As3B2In (P-6m2, hexagonal), at 2 GPa by PBE+D3(BJ) -> density of states within about 0.4 eV of the Fermi level 0.292 states/eV per atom
AlN3Sc2 (C2/c, monoclinic) by PET-OMat-S (machine-learned potential) -> shear modulus (Hill average) 149.1 GPa, Young's modulus (Hill average) 361.4 GPa, highest zone-centre vibration of the computed cell 677.3 cm⁻¹, energy relative to the Immm order 3.517 meV/atom
Co6FePt (Cmcm, orthorhombic) by DFT (PBEsol) -> density 11.24 g/cm³, mean distance to the nearest neighbour 2.465 Å, lattice constant a 7.111 Å, lattice constant b 10.02 Å, lattice constant c 5.014 Å, mean distance from the Co site to its 12 nearest neighbours 2.509 Å
Au3Mg (Pm-3m, cubic) by r2SCAN meta-GGA -> density 14.75 g/cm³, mean distance to the nearest neighbour 2.904 Å, lattice constant a 4.107 Å, mean distance from the Au site to its 12 nearest neighbours 2.904 Å
Cu2CoSnSe4 (copper cobalt tin selenide) (Fmm2, orthorhombic) by r2SCAN meta-GGA -> magnetic moment 0.00 μB/atom
ordered Hf0.25Zr0.75O2 (P-4m2, tetragonal), (001) biaxial strain, ε = +0.8% by r2SCAN meta-GGA -> energy relative to the unstrained cell 2.394 meV/atom, mean in-plane stress, positive in tension 4.621 GPa
W2SiGe (Pmmm) by PET-OMat-S (machine-learned potential) -> bulk modulus 197 GPa
Hf2ZrTiO8 (Cm), -2% biaxial strain in the (010) plane by DFT (PBEsol) -> electron effective mass 0.89 m_e